| Formula | Symmetry | Functional | Computed bandgap [eV] |
|---|---|---|---|
| ordered Ge₀.₁₂₅Si₀.₈₇₅ | Amm2 | vdW-DF-cx | 0.43 |